Computed values

Calculations on Ca2Sr2SbAsO [I4mm] (T/K = 300) with r2SCAN+rVV10 yield a κph ∥ a of 4.6 W/(m·K), a κL along b of 4.6 W/(m·K) and a κL along c of 2.3 W/(m·K).
Calculations on VBaOF4 [Fdd2] with r2SCAN+U and HSE06 yield a frequency of the highest polar LO mode of 1035 cm-1.
With r2SCAN meta-GGA, we obtain for double perovskite MoMgBa2O6 an electronic part of the relative permittivity (εel) of 4.53, a lattice contribution to the static dielectric constant of 18.3, a refractive index (RI) of 2.13, a birefringence δ of 0.000, a below-gap reflectance of 0.130 and an electronic dipole polarizability of 17.1 Å³ per formula unit.
Calculations on Ag3P11 [Cm] with r2SCAN meta-GGA yield a √⟨u²⟩ per Cartesian component for Ag at 0 K of 0.047 Å and a √⟨u²⟩ per Cartesian component for P at 0 K of 0.049 Å.